Task: estimate the rev-vdW-DF2 on r²SCAN+rVV10 geometries result for the reaction P-O + HF → P-F + H-O of one molecule with one P-O bond in PSG with a 1:8 P:Si atomic ratio (modeled as Si32P4O74) (single reaction site picked for a low TS: breaking bond 1.58 Å, first shell of attacked P 4 O, first shell of leaving O 2 P, angle at leaving atom 132°) (remark: barely checked against measurements; the glass is a bond-switching model; other bonds change too; probably about 0.2 eV too low, to judge by coupled cluster on molecules; the highest of 3 saddles; the H passes by way of another atom; a higher saddle may lie on the way).
Answer: barrier height ΔE‡ relative to the infinitely separated molecule and glass 0.52 eV

Q: What does r²SCAN give for an O atom (bonded to 3 In and 1 Zn at 1.97 to 2.24 Å) in low-density a-InGaZnO4 model with ρ = 5.53 g·cm⁻³ (melt-quench model no. 7, without defects) (remark: such values missed their lab check; a learned potential made the glass)?
A: The ¹⁷O QCC (C_Q) is -2.26 MHz and the EFG tensor asymmetry is 0.56.

Q: What does a collision-limit estimate on PBE0-D3(BJ) with Lindemann falloff give for the gas-phase reaction IrCp(CO)2 → IrCp(CO) + CO (remark: not checked against measurements; a ground state's spin is unsure; the products need a change of spin)?
A: The log k upper limit (base 10, k in s⁻¹) at 300 °C and 100 Pa N2 is -8.5.

Task: estimate the B2GP-PLYP-D3(BJ)//ωB97X-D3(BJ) result for the gas-phase dissociation MePO3H2 → CH3P(O)OH + OH (parent molecule: methylphosphonic acid) (remark: not checked against measurements).
Answer: D_0 5.04 eV

Task: estimate the HSE06 result for Te at a substitutional site in diamond cubic Si (lowest-energy structure taken separately for each charge).
Answer: relaxation volume in charge state 0 10.5 Å^3, formation energy sensitivity to equibiaxial tensile strain in the (001) plane for the defect with charge 0, ∂E_form/∂ε -80 meV/% and ∂E_form/∂ε for [110] uniaxial loading with free lateral relaxation, tensile strain positive, charge 0 -38 meV/%

Q: What does HISS give for substitutional Cr on the Ga site in β-Ga2O3 in C2/m, monoclinic (Ga sublattice position coordinated by 6 O atoms, mean separation 2.00 Å, total spin magnetization 2 μB (charge state +1), 3 μB (charge state 0)) (remark: the host also self-traps holes; such values missed their lab check)?
A: The vertical emission energy for radiative capture of a hole by the defect in charge state 0 is 0.34 eV and the vertical photoionization energy for hole emission from charge state +1 is 2.48 eV.

Task: estimate the ωB97M-V with measured sublimation enthalpies result for Mo deposition via MoCl5(g) + 5/6 B2H6(g) → Mo(s) + 5/3 BCl3(g) + 5/2 H2(g) (remark: this method missed its lab check).
Answer: enthalpy of reaction at 298 K -3.50 eV

Q: What does ωB97M-V//r²SCAN+rVV10 give for the reaction Al* + 3 F* + HBr(g) → Al vacancy + AlF2Br(g) + HF(g) at a top Al atom (originally bonded to 2 O and 2 F) on amorphous-phase Al2O3, θ(F) = 7.2 nm⁻² (1.11 nm² surface cell) (remark: r2SCAN+rVV10 missed its lab check on which materials etch; one patch of a glass that a learned potential made; the surface is metastable, as it has a lower form)?
A: The overall reaction energy per removed atom is 3.37 eV.

Q: What does transition-state theory on r²SCAN+rVV10 give for the reaction O-H* + MoCl5 → O-MoCl4* + HCl at a full inhibitor layer of CF3COOH (bound by CF3COOH + OH* → C2O2F3* + H2O; 3.4 per nm²), less one molecule per cell, on amorphous SiO2 film surface with an areal OH density of 4.1/nm² (1.45 nm² periodic slab, gas held at 10 Pa) (remark: not checked against measurements; one patch of a glass that a learned potential made; the slab has a lower form; with estimated vibrations)?
A: The lg(r_net / s⁻¹) per site, competing pathways excluded, T = 250 °C is -3.9, the lg(r_net / s⁻¹) per site, competing pathways excluded, T = 400 °C is -3.2 and the lg(r_net / s⁻¹) per site, competing pathways excluded, T = 550 °C is -2.8.

Q: What does HSE06 + Boltzmann transport with a constant mean free path give for fluorite-type LuH2 in Fm-3m (r2SCAN structure) (remark: not checked against measurements)?
A: The transverse orbital magnetoresistance Δρ/ρ at Bλ = 100 T nm (averaged over three axes) is 0.056 %, the transverse orbital magnetoresistance Δρ/ρ at Bλ = 1000 T nm (averaged over three axes) is 4.8 %, the orbital Δρ/ρ (B ∥ I, three-axis average, Bℓ = 100 T nm) is 0.056 % and the orbital Δρ/ρ (B ∥ I, three-axis average, Bℓ = 1000 T nm) is 4.7 %.

Q: What does LDA give for polar orthorhombic (Pca21) Hf0.5Zr0.5O2 with Ce on 6.25% of the cation sites (polar-phase (111) in-plane lattice, ε∥ = -2%, this phase in its lowest-energy epitaxial orientation, single quasirandom Hf15Zr15Ce2O64 supercell) (remark: not checked against measurements)?
A: The energy relative to the polar o-phase (Pca2_1) film is -0.3 meV per formula unit.

Q: What does HSE06 ΔSCF on r²SCAN+rVV10 geometries give for a surface Hf atom (bonded to 6 O, and to O of the adsorbate; 1.8 Å below the adsorbate-free surface's top heavy atom; one of 2 alike) beside reacted CF3COOH (split into C2F3O2 (on Hf) and H (on O)) on hydroxylated (-111) face of monoclinic-phase HfO2 bearing 2.3 terminal and 2.3 bridging OH groups per square nanometer (0.76 nm⁻² coverage) (remark: its lab check passed, but had no case like this; its calibration, in a metal, may not carry over; other products may be lower; less sure for a transition metal in a compound)?
A: The Hf 4f7/2 BE (vs. E_vac of the adsorbate-free surface, one-point calibration to experiment) is 21.48 eV.

Q: What does rev-vdW-DF2 give for CCCCC/Al3Ti(110) (Al-terminated) (remark: this method missed its lab check)?
A: The formation energy referenced to gas-phase CH4 and H2 is 8.28 eV.

Task: estimate the harmonic transition-state theory on RPBE//rev-vdW-DF2 result for the reaction Ru(dmbd)(CO)3* → Ru(CH3C(CH)C(CH2)CH3)(CO)3* + H* on Ru(0001) precovered with 10.1 H per nm² (1.59 nm² cell, dmbd: 2,3-dimethylbutadiene) (remark: the search may have missed a lower arrangement of the layer; may be too fast, as any rise to the separated fragments isn't counted).
Answer: lg(k_fwd/s⁻¹) at 200 °C 7.8, lg(k_fwd/s⁻¹) at 300 °C 8.8, lg(k_fwd/s⁻¹) at 400 °C 9.5 and log10 of the reactive sticking coefficient at 300 °C, neglecting site blocking by the layer -9.1

Task: estimate the PBE0-D3(BJ) on r²SCAN+rVV10 geometries result for one Ne atom in non-crystalline Si3N4 (bottleneck of one cell, ring = 5 Si + 5 N, d(bottleneck center–nearest atom) = 2.01 Å in the unperturbed host, guest–host d_min = 2.23 Å for Ne···N) (remark: not checked against measurements; a learned potential made the glass).
Answer: permeation activation energy EP (maximum along the most favorable pathway through the glass, measured from the free gas) 2.93 eV and activation energy for diffusion, from the most stable site to the top of the easiest path through the glass 2.74 eV

Q: What does PBEsol + Landauer transport give for the CsCl-type NiAl(110) / about 10 Å of melt-quenched Ta3SiN2 / CsCl-type NiAl(110) junction (lowest-E of 3 small models, layers in order from the bottom up, parallel close-packed rows) (remark: the same calculation in r2SCAN missed its lab check on sharp joins of pure metals; a learned potential made the glass)?
A: The specific resistance is 3.04 fΩ m², the average reflection probability R is 76.1 % and the area-normalised Landauer conductance, G/A is 0.2506 ×10¹⁵ S/m².

Q: What does r²SCAN-D4/SMD//B3LYP-D4 give for the aqueous cleavage of the P-O bond of PO(OH)2-OSi(OH)3 (a cluster model of phosphosilicate glass) by acid hydrolysis with H3O⁺ (3 further explicit waters, etchant at 1 mol/L, associative path) (remark: this method missed its lab check; the change with temperature is unreliable; probably too high, as the hydronium must stay beside the bond)?
A: The log10 of the pseudo-first-order Eyring rate constant per bond in s⁻¹ at 80 °C and 1 mol/L etchant is -5.5 and the log10 of the pseudo-first-order Eyring rate constant per bond in s⁻¹ at 160 °C and 1 mol/L etchant is -4.2.

Task: estimate the PBE0-D3(BJ) on r²SCAN+rVV10 geometries result for the reaction Si-N + NH3 → Si-NH2 + H-N of one molecule with one Si-N bond in hydrogenated amorphous silicon carbon nitride (SiCN:H) with 39 at.% H (model composition Si36N22C28H54) (attack on Si with 2 N and 2 C neighbours at one 1.77 Å bond selected for a low-lying transition state, the departing N having 1 H and 2 Si neighbours at 116° and 118° to the bond) (remark: the glass is a bond-switching model).
Answer: computed zone-centre energy gap of the cell prior to the molecule's arrival 5.49 eV, computed cell bandgap at the Γ point with the molecule adjacent, prior to reaction 5.46 eV, computed HOMO–LUMO gap of the transition-state cell at Γ 5.46 eV and computed cell bandgap at the Γ point after the reaction 5.45 eV

Q: What does r²SCAN + transition-state theory with a kT/h prefactor give for non-defect Al-O bond near the interface of a-In3GaZn2O8 covered by a-Al2O3 (2.8 Å into the amorphous Al2O3 from interface 2, total charge 0, reaction: Al-O + H2 → Al-H + H-O) (remark: one path at one site in one model; not checked against measurements)?
A: The common logarithm of the forward rate coefficient in s⁻¹, with zero-point correction, at 125 °C is 5.1 and the common logarithm of the forward rate coefficient in s⁻¹, with zero-point correction, at 400 °C is 8.5.

Task: estimate the ωB97X-D3(BJ) result for the gas-phase abstraction Ir(MeCp)(cod) + CH3 → Ir(cyclo[C(CH2)CHCHCHCH])(cod) + CH4 (cod: 1,5-cyclooctadiene).
Answer: entropy change of the reaction at 298 K and 1 bar -8.9 J/(mol K) and ΔZPE of reaction 3.6 kJ/mol

Q: What does CCSD(T)//ωB97X-D3(BJ) give for the gas-phase ion-pair formation e⁻ + Al(SiMe3)Cl2 → Al(SiMe3)Cl⁺ (rearranged) + Cl⁻ + e⁻ (remark: not checked against measurements)?
A: The thermodynamic threshold energy at 0 K is 7.51 eV.

Task: estimate the rev-vdW-DF2 result for Ge-substituted Ta(110) (one host atom replaced in the top layer) (remark: this method missed its lab check on pure metals).
Answer: E_sub (Ge replacing Ta, solid Ge and Ta as references) -1.22 eV and ΔE_seg (this site minus the equivalent site at 4.6 Å depth) -0.86 eV

Task: estimate the B3LYP-D4/C-PCM result for the transition state in the aqueous cleavage of the Zr-O bond of Zr(OH)3-OZr(OH)3 (a cluster model of ZrO2) by water (3 further explicit waters, in pure water, hydrolysis; at this point: Zr-O breaks).
Answer: Zr–O(leaving group) distance 3.136 Å and imag. freq. (abs. value) 86 cm-1

Q: What does LAK give for F on O's site in a stack of orthorhombic Hf0.5Zr0.5O2 between TiN(111) electrodes (1.4 Å from the electrode's outer plane at interface 2, at a site bonded to 2 Hf + 3 Ti, 6.3×10¹³ per cm²) (remark: one site in one model; the defect moves or rebonds away from this site)?
A: The Bader electron transfer from the defect to the electrode is 0.35 and the net Bader charge of the F atom is -0.87 e.